Calculated properties

compound  symmetry  functional  remark  calculated electronic band gap [eV]  experiment
GaMg2N4P  I-4  HSE06  -  4.6  -
β1-Ni3Si  -  r²SCAN  -  0.0  band gap 0 eV (metallic, no gap)
Nd2S2Te  P-3m1  HSE06+D3  4f levels left out  2.3  -
Ga2O6Sr3  P21/c  HSE06  -  4.5  -
RbS2Sm  R-3m  r2SCAN+rVV10  4f levels left out  2.5  -
MgO3Sn2  Pnma  DD-r2SCANH with spin-orbit coupling  -  2.0  -
Ag2O3Si  P212121  HSE06  -  2.0  -
Zn4Si2O7(OH)2·H2O  Imm2  HSE06  -  5.3  -
CdIn3AsTe4  P1  HSE06  -  1.4  -
gunningite (ZnSO4·H2O)  -  HSE06  -  6.7  -
MgCN2  R-3m  HSE06  -  5.1  -
NiIr7N16  P1  HSEsol  -  0.4  -
B2O6SnZn  R-3  G0W0 with spin-orbit coupling  -  6.0  -
AcNi2  Fd-3m  r²SCAN  -  0.0  -
Cd2MgSe3  Imm2  HSE06  -  2.1  -
Ge3TeSe2  Cmc21  HSE06+D3  -  0.0  -
Br4Rb2Sr  Pbam  HSE06  -  5.5  -
Be2CuGaTe4  I-42m  HSEsol  -  1.6  -
Ga2GeI8  C2/m  an optimally tuned hybrid with spin-orbit coupling  -  3.4  -
Ag2GeTeS2  Imm2  HSE06  -  1.0  -
C-type Dy2O3  -  HSE06  4f levels left out  5.5  band gap 5.0 eV
Ca23ZnSn4O32  Cmmm  PBEsol  -  3.2  -
BiGe3LiTe5  R3m  r²SCAN  -  1.0  -
Ca3Ge3Pd  C2/m  r²SCAN  -  0.0  -